DFT results

Compound	Case	Functional	Average silver–chlorine bond length [angstrom]	n_HB donated to outer-shell waters	Number of hydrogen bonds donated to the solute by outer-shell water molecules
aqueous [AgCl2]⁻	linear, singlet	B3LYP-D4/C-PCM with 12 explicit outer waters	2.401	0.00	5